Computed values

| Formula | Case | Method | Remark | Bader charge on O in the ground state [e] | O Bader charge (core-hole state, incl. hole charge) [e] |
|---|---|---|---|---|---|
| hydroxylated monoclinic HfO₂(1̄11) surface (2.3 terminal OH/nm², 2.3 bridging OH/nm²) | surface O atom (bonded to Hf, and to Ti of the adsorbate; accepting an H bond from O; level with the adsorbate-free surface's top heavy atom) beside the adsorbed product of the step O-Ti(OiPr)3* + H2O → O-Ti(OH)(OiPr)2* + iPrOH (earlier: Ti(OiPr)4 binds at O-H and loses OiPr as iPrOH), coverage 0.76 per nm² | r²SCAN on r²SCAN+rVV10 geometries | the product may have lower forms | -1.15 | -0.72 |